DFT results

crystal	system	functional	remark	result
a-SiO2 with a surface OH coverage of 4.1 per nm²	reaction [C8H18O3P]* + Mo(CO)6 → [C8H18O3P]Mo(CO)5* + CO at a full inhibitor layer of octylphosphonic acid (bound by OctPO3H2 + OH* → PC8H18O3* + H2O; 4.1 per nm²), simulation cell cross-section 1.45 nm²	r2SCAN+rVV10	one patch of a glass that a learned potential made; the slab has a lower form	Bader partial charge on the reacting O atom in the transition-state structure -1.53 e; Bader partial charge on the reacting Mo atom in the transition-state structure 1.47 e; Bader partial charge on the reacting C atom in the transition-state structure 1.20 e
pristine amorphous Al2O3	reaction Ru(EtCp)2 → Ru(EtCp)* + EtCp* (Ru(EtCp)2 = bis(ethylcyclopentadienyl)ruthenium) at a full inhibitor layer of aniline (bound by aniline → C6H6N* + H*; 2.7 per nm²), less one molecule per cell,, simulation cell cross-section 1.11 nm²	r2SCAN+rVV10	an unconfirmed saddle; one patch of a glass that a learned potential made	Bader partial charge on the reacting O atom in the transition-state structure -1.61 e; Bader partial charge on the reacting Al atom in the transition-state structure 2.54 e; Bader partial charge on the reacting Ru atom in the transition-state structure 0.71 e
a-HfO2 with a surface OH coverage of 6.7 per nm²	reaction O-H* + ZnEt2 → O-ZnEt* + C2H6 (ZnEt2 = diethylzinc), simulation cell cross-section 1.19 nm²	r2SCAN+rVV10	one patch of a glass that a learned potential made	Bader partial charge on the reacting O atom in the transition-state structure -1.32 e; Bader partial charge on the reacting H atom in the transition-state structure 0.46 e; Bader partial charge on the reacting Zn atom in the transition-state structure 0.98 e; Bader partial charge on the reacting C atom in the transition-state structure -0.38 e